Simulation summary

DFT-PBEsol gives Ge on the As site (GeAs) (next to 1 As and 3 Re) in Re3As7 (Im-3m, cubic) (substituted fraction x = 1/28) a substitution energy E_sub of -0.61 eV.

r²SCAN+SOC predicts that Hf on the W site (HfW) in Ta2W2Mo (R-3m, rhombohedral) (substituted fraction x = 1/14) has a near-Fermi-level density of states (DOS, window half-width ≈ 0.4 eV) of 0.637 states/eV per atom.